First-principles data

fluorite-type PtAl2, neutral Pt-site vacancy, 24-atom cell | DFT-r2SCAN | average outward movement of the atoms coordinating the defect site: 0.056 Å | maximum displacement of a host atom from its unrelaxed position: 0.056 Å